Ga₃InSe₃S (#156), neutral V_Se center (site 1 of 3), 32-atom cell | rVV10 | calculated energy gap between occupied and unoccupied states: 0.295 eV
AlInPSb(112̄0) surface (#156), 8.5 Å film | GGA-PBE | valence band maximum below the vacuum level: 4.86 eV